First-principles data

Task: estimate the HSE06@PBE result for HfSnO4 (space group I41md).
Answer: theoretical widest gap near the Fermi level 4.064 eV and theoretical gap between filled and empty levels 4.064 eV

Q: What does DFT-LDA give for Ge incorporated on the Pb sublattice in clausthalite (lead monoselenide) (substituted fraction x = 1/16)?
A: The theoretical widest gap near the Fermi level is 0.345 eV and the theoretical gap between filled and empty levels is 0.345 eV.
When undoped PbSe (Fm-3m) is measured, the band gap is 0.28 eV (direct).

Task: estimate the GGA-PBEsol result for SnGe2N4 (space group P21/m).
Answer: theoretical widest gap near the Fermi level 1.134 eV and theoretical gap between filled and empty levels 1.134 eV

Task: estimate the r²SCAN0 result for Hg incorporated on the In sublattice in ordered InGa0.5Al0.5O3 (space group P-6m2, #187) (substituted fraction x = 1/6).
Answer: theoretical widest gap near the Fermi level 2.513 eV, theoretical gap between filled and empty levels 0.000 eV, net spin moment of the cell 1 μB and largest spin moment on one atom 0.130 μB

Q: What does optB88-vdW give for La incorporated on the Ba sublattice in Ba2LiInO4 (space group P4/mmm, #123) (12.5% La doping)?
A: The theoretical widest gap near the Fermi level is 1.418 eV and the theoretical gap between filled and empty levels is 0.000 eV.

Q: What does LAK give for a neutral vacancy on the Si sublattice in SnSi2O6 (space group C2/c, #15) (simulation box of 36 atoms)?
A: The theoretical widest gap near the Fermi level is 1.767 eV and the theoretical gap between filled and empty levels is 1.141 eV.

Q: What does rev-vdW-DF2 give for Re incorporated on the Mo sublattice (next to 5 S and 1 Se) in ordered W0.5Mo0.5S1.5Se0.5 (space group Cm, #8) (substituted fraction x = 1/4)?
A: The theoretical widest gap near the Fermi level is 0.463 eV and the theoretical gap between filled and empty levels is 0.000 eV.

Task: estimate the GGA-PBEsol result for PbSnSeTe (space group R3m, #160).
Answer: theoretical widest gap near the Fermi level 0.282 eV and theoretical gap between filled and empty levels 0.282 eV